Computed values

[r²SCAN with spin-orbit coupling] Cs4PtAu2 [I-42d]: r²SCAN band gap including spin–orbit coupling = 1.11 eV
[r²SCAN with spin-orbit coupling] K2W3Mo3Se6 [P-6, No. 174]: r²SCAN band gap including spin–orbit coupling = 0.34 eV
[r²SCAN with spin-orbit coupling] La2SnTe3 [P4_2/nmc, No. 137]: r²SCAN band gap including spin–orbit coupling = 0.06 eV
[r²SCAN with spin-orbit coupling] LiTl2O2F3 [P-3m1]: r²SCAN band gap including spin–orbit coupling = 0.78 eV
[r²SCAN with spin-orbit coupling] Na3LaSb2 [P2_1/m, No. 11]: r²SCAN band gap including spin–orbit coupling = 1.03 eV
[r²SCAN with spin-orbit coupling] KTl3F6 [Fm-3m, No. 225]: r²SCAN band gap including spin–orbit coupling = 4.28 eV
[r²SCAN with spin-orbit coupling] PbSbF5 [Amm2]: r²SCAN band gap including spin–orbit coupling = 4.22 eV
[r²SCAN with spin-orbit coupling] AlSiTe3 [R-3]: r²SCAN band gap including spin–orbit coupling = 1.28 eV
[r²SCAN with spin-orbit coupling] cinnabar HgTe [P3121]: r²SCAN band gap including spin–orbit coupling = 0.73 eV; vs experiment: HgTe (F-43m): band gap 0.0 eV (300 K)
[r²SCAN with spin-orbit coupling] PbLuCuS3 [Cmcm, No. 63]: r²SCAN band gap including spin–orbit coupling = 1.34 eV
[r²SCAN with spin-orbit coupling] PbSnS3 [Pnma, No. 62]: r²SCAN band gap including spin–orbit coupling = 1.18 eV; vs experiment: band gap 1.05 eV (orthorhombic)
[r²SCAN with spin-orbit coupling] double perovskite Cs2NaBiF6: r²SCAN band gap including spin–orbit coupling = 4.36 eV
[r²SCAN with spin-orbit coupling] Cs2Pt3S4 [P63/mmc]: r²SCAN band gap including spin–orbit coupling = 1.78 eV
[r²SCAN with spin-orbit coupling] LiHfIrSn [F-43m]: r²SCAN band gap including spin–orbit coupling = 1.89 eV
[r²SCAN with spin-orbit coupling] Pb4Te3Se [R3m, No. 160]: r²SCAN band gap including spin–orbit coupling = 0.06 eV
[r²SCAN with spin-orbit coupling] AgBiSnSe3 [P3m1, No. 156]: r²SCAN band gap including spin–orbit coupling = 0.00 eV
[r²SCAN with spin-orbit coupling] YHf2SbO8 [P1]: r²SCAN band gap including spin–orbit coupling = 4.14 eV
[r²SCAN with spin-orbit coupling] BiReO4(TeO3) [P2_1, No. 4]: r²SCAN band gap including spin–orbit coupling = 2.83 eV
[r²SCAN with spin-orbit coupling] Tl2HgSnTe4 [I-42m]: r²SCAN band gap including spin–orbit coupling = 0.16 eV
[r²SCAN with spin-orbit coupling] La2SnSe4 [I-42d, No. 122]: r²SCAN band gap including spin–orbit coupling = 1.64 eV
[r²SCAN with spin-orbit coupling] PbLa2Se4 [I-42d, No. 122]: r²SCAN band gap including spin–orbit coupling = 1.88 eV; vs experiment: PbLa2Se4 (I-43d): band gap 1.26 eV (p-type)
[r²SCAN with spin-orbit coupling] LuAcS3 [Pnma, No. 62]: r²SCAN band gap including spin–orbit coupling = 1.03 eV
[r²SCAN with spin-orbit coupling] K4NaAs2 [R-3m, No. 166]: r²SCAN band gap including spin–orbit coupling = 0.00 eV
[r²SCAN with spin-orbit coupling] chalcopyrite ZnSiAs2 [I-42d]: r²SCAN band gap including spin–orbit coupling = 1.37 eV; vs experiment: band gap 1.7 eV (chalcopyrite, 300 K, direct)